Calculated properties

Crystal & Space group & Theory & Result & lab value \\
\hline
NaFeO2 & Fd-3m & r2SCAN+U & calculated Eg (direct) 2.02 eV & - \\
Lu3Zn2P3S2 & R3m & DFT-HSE06 & calculated Eg (direct) 2.25 eV & - \\
KSi2N3 & Cmc21 & DFT-HSE06 & calculated Eg (direct) 5.49 eV & - \\
SiBCP & R3m & DFT-PBE & calculated Eg (direct) 2.48 eV & - \\
Cs2MnF5 & P4/mmm & DFT-HSE06 & calculated Eg (direct) 4.24 eV; crystal density 3.86 g/cm³ & - \\
K4P2O7 & P-31m & DFT-r2SCAN & calculated Eg (direct) 5.46 eV & - \\
CsLuO2 & P63/mmc & DFT-HSE06 & calculated Eg (direct) 4.44 eV; crystal density 7.97 g/cm³; formation energy ΔEcp relative to the most competing phases 4 meV atom⁻¹ & CsLuO2 (phase not stated): density = 7.8 g/cm³ \\
ordered CsGaTe1.5Se0.5 & Imm2 & DFT-HSE06 & calculated Eg (direct) 2.22 eV & - \\
Ni3UO6 & R-3 & r2SCAN+rVV10 & calculated Eg (direct) 1.06 eV & - \\
CsAuS3 & C2/c & DFT-HSE06 & calculated Eg (direct) 1.94 eV & - \\
BaSbF5 & P4/nmm & DFT-PBE & calculated Eg (direct) 5.17 eV & - \\
K3NiSiO5 & P-1 & DFT-r2SCAN & calculated Eg (direct) 0.85 eV & - \\
SnO & Pca21 & r2SCAN+rVV10 & calculated Eg (direct) 2.35 eV & SnO (P4/nmm): smallest direct gap = 2.27 eV \\
BaCO3 & P63/m & r2SCAN+rVV10 & calculated Eg (direct) 4.26 eV & - \\
LiBi2AuSe4 & C2/c & DFT-HSE06 & calculated Eg (direct) 1.59 eV & - \\
TlMnF4 & C2/c & DFT-HSE06 & calculated Eg (direct) 3.64 eV & - \\
LaCrO3 & R-3c & r2SCAN+U & calculated Eg (direct) 2.96 eV & LaCrO3 (Pnma): band gap = 3.21 eV (powder) \\
CaTa2O6 & Pmmn & DFT-HSE06 & calculated Eg (direct) 4.94 eV & - \\
K2Sr(O2)2 & P-4m2 & DFT-HSE06 & calculated Eg (direct) 3.41 eV & - \\
Na3MnRhO3F2 & P3m1 & r2SCAN+U & calculated Eg (direct) 1.77 eV & - \\
PdPt3Se4 & Cmmm & DFT-HSE06 & calculated Eg (direct) 1.02 eV & - \\
RbLaSe2 & R-3m & HSEsol & calculated Eg (direct) 3.30 eV; crystal density 4.79 g/cm³; formation energy ΔEcp relative to the most competing phases -130 meV atom⁻¹ & - \\
CuMnF4 & I4/mcm & DFT-r2SCAN & calculated Eg (direct) 1.17 eV & - \\
LuSc3O6 & R3 & DFT-HSE06 & calculated Eg (direct) 6.30 eV; crystal density 5.57 g/cm³; formation energy ΔEcp relative to the most competing phases 48 meV atom⁻¹ & - \\
Ca4PNCl2 & R-3m & DFT-HSE06 & calculated Eg (direct) 2.11 eV & - \\
Lu3Ta2O9(OH) & Cc & r2SCANh & calculated Eg (direct) 4.96 eV; calculated electronic band gap Eg with SOC included 4.74 eV; crystal density 9.01 g/cm³; formation energy ΔEcp relative to the most competing phases 48 meV atom⁻¹ & - \\
ordered AlAs0.25P0.75 & Pm & HSEsol & calculated Eg (direct) 2.39 eV; crystal density 2.75 g/cm³; formation energy ΔEcp relative to the most competing phases 9 meV atom⁻¹ & - \\
PbOsCl6 & R-3 & r2SCAN+rVV10 & calculated Eg (direct) 0.26 eV & - \\
CoMn2TaO6 & P1 & DFT-r2SCAN & calculated Eg (direct) 1.02 eV & - \\
Li2FeF4 & C2/m & r2SCAN+U & calculated Eg (direct) 3.14 eV & - \\
CsAlTiO4 & Imm2 & DFT-HSE06 & calculated Eg (direct) 5.84 eV & - \\
Al2Se3 & P21 & HSEsol & calculated Eg (direct) 2.92 eV; crystal density 3.96 g/cm³ & Al2Se3 (defect wurtzite, P63mc): band gap = 3.1 eV (300 K); Al2Se3 (α): density = 3.91 g/cm³ \\